First-principles data

r²SCAN+rVV10 predicts that InTaF8 in Fmm2 has a volume per atom of 12.2 Å³/atom. r2SCAN meta-GGA predicts that SrSc2TiS6 in P-31m has a volume per atom of 25.0 Å³/atom. r2SCAN meta-GGA predicts that YInN2 in Fd-3m has a volume per atom of 13.6 Å³/atom. r²SCAN+rVV10 predicts that Ni3PdSb3 in Pbcm has a volume per atom of 16.5 Å³/atom. r2SCAN meta-GGA gives SrMg5Ge3 in P4/nmm a volume per atom of 23.0 Å³/atom. r2SCAN meta-GGA predicts that half-Heusler ZrRuTe has a volume per atom of 20.9 Å³/atom. r2SCAN meta-GGA gives Ta2Nb2C3 in C2/m a volume per atom of 12.5 Å³/atom. r2SCAN meta-GGA gives WNi3 in C2/m a volume per atom of 11.6 Å³/atom.